First-principles data

Compound; Symmetry; Case; Method; Remark; Formation energy [eV]
SnGe2Si4; R3m; neutral V_Si center (site 5 of 8), 42-atom cell, from the pure elements; HSE06; doubtful: it includes the strain energy of another functional's geometry; 1.89
Ti5Zn2Ga5; C2/m; neutral Zn vacancy, 36-atom cell, from the pure elements; r²SCAN; -; 1.29
Bi2Ti6N; P-3m1; neutral H_i center, 27-atom cell, from the pure elements; MACE-MPA-0 (machine-learned potential); -; -0.67
AlTi4GeC2; P-6m2; neutral V_Al center, 32-atom cell, from the pure elements; MACE-MPA-0 (machine-learned potential); -; 2.43
In3Cu2Y3; P31m; neutral Cu_In center, 24-atom cell, from the pure elements; r²SCAN; -; 1.08
CrZrB; P4/nmm; neutral V_Zr center, 24-atom cell, from the pure elements; PBEsol; -; 4.95
VAg3Se4; P-43m; neutral vanadium antisite on the silver site, 32-atom cell, from the pure elements; r2SCAN+D3(BJ)-ATM; -; -1.06
VTi3GeSi7; P2; neutral v_Si center (site 6 of 7), 36-atom cell, from the pure elements; r2SCAN+SOC; doubtful: it includes the strain energy of another functional's geometry; 2.06
SnIn5Sr3Ba2; P-6m2; neutral V_Sr center (14-fold site), 33-atom cell, from the pure elements; HSE06; doubtful: it includes the strain energy of another functional's geometry; 1.18
ordered ZrCuGe0.5Si0.5Sb; P-4m2; neutral Cu_Si center, 32-atom cell, from the pure elements; HSE06; doubtful: it includes the strain energy of another functional's geometry; 0.98
Pb7S5Se2; R-3m; neutral Se vacancy, 42-atom cell, from the pure elements; PBEsol; -; 2.12
FeRbCs2F6; Fm-3m; neutral Li_i center, 30-atom cell, from the pure elements; r²SCAN; doubtful; -1.09
Pt5Nb4Ge5; C2; neutral V_Pt center (7-fold site), 28-atom cell, from the pure elements; HSE06; -; 3.19
Mg2CdZnO4; Pm; neutral O vacancy (site 6 of 8), 64-atom cell, from the pure elements; r²SCAN; -; 4.75
AuSc4SeS2; P2/m; neutral V_Sc center (next to 1 Au, 3 S and 2 Se), 32-atom cell, from the pure elements; r²SCAN; -; 1.51
Cu7Ag2; C2/m; neutral V_Cu center (next to 4 Ag and 7 Cu), 27-atom cell, Ag-rich; r²SCAN; -; 0.86
Sn2Al3CoLa3; P31m; neutral V_Al center, 27-atom cell, from the pure elements; HSE06; doubtful: it includes the strain energy of another functional's geometry; 1.71
CuCaO2; Cmmm; neutral V_Cu center (10-fold site), 32-atom cell, from the pure elements; HSE06; doubtful: it includes the strain energy of another functional's geometry; -0.61
AlRuSr2O6; Fm-3m; neutral V_Al center, 40-atom cell, from the pure elements; N12; "not the ground state; doubtful: it includes the strain energy of another functional's geometry"; 8.78
Ga2Al5P4As3; P1; neutral Al vacancy (site 5 of 5), 28-atom cell, from the pure elements; LDA; doubtful: it includes the strain energy of another functional's geometry; 5.09
MgCd5S2Te4; P1; neutral Te vacancy (site 2 of 4), 24-atom cell, from the pure elements; optB86b-vdW; doubtful: it includes the strain energy of another functional's geometry; 1.83
AlZnBa4; P4/mmm; neutral Ar_i center, 24-atom cell, from the pure elements; SCAN+rVV10; doubtful: it includes the strain energy of another functional's geometry; 1.31
In4Al4PAs7; R3m; neutral Al vacancy (site 3 of 4), 48-atom cell, from the pure elements; HSE06; doubtful: it includes the strain energy of another functional's geometry; 3.93
CoSi4; P3121; neutral Si vacancy (site 2 of 3), 30-atom cell, Si-rich; PBEsol; -; 2.11